Simulation summary

1. LiAlO2 (lithium metaaluminate) (#194): GW (G0W0 from PBE) calculated band gap Eg 6.02 eV
2. gahnite (zinc aluminate), [001] axis strained uniaxially by -2.4%: MACE-MPA-0 (machine-learned potential) E_strain 3.032 meV atom⁻¹, σ (uniaxial, tension positive) -4.052 GPa